1. LiZn2BO4 (space group Pmn21): r2SCAN atomic volume 9.5 Å^3/atom
2. orthorhombic InHSe2 (space group Cmc2_1): vdW-DF-cx atomic volume 22.6 Å^3/atom
3. rhombohedral AsPS3 (space group R3m): an independent-particle absorption spectrum (r2SCAN+rVV10, shifted to HSE06's gap) photovoltaic efficiency limit for an absorber thickness of 50 nm 27.4 %, birefringence at a wavelength of 589 nm 1.623, index of refraction at 589 nm 6.36, calculated absorption onset offset E_onset − E_g 0.09 eV
4. orthorhombic Zn2Ga2Te5 (space group Imm2), temperature: 300, grain: 50: Boltzmann equation in PET-MAD (on a structure that the potential relaxed and DFT didn't) average phonon thermal conductivity at 300 K from Boltzmann transport with an ML potential 5.10 W m-1 K-1, κ_L along the highest-κ_L direction (BTE, MLIP, 300 K) 7.10 W m-1 K-1, lattice thermal conductivity along the least conductive direction at 300 K (BTE, machine-learned potential) 3.80 W m-1 K-1, κ_L,max/κ_L,min at 300 K (MLIP, BTE) 1.88, isotopically pure mean κ_L at 300 K (MLIP, BTE) 5.30 W m-1 K-1, MLIP-BTE average phonon linewidth normalized by frequency at 300 K 0.9 %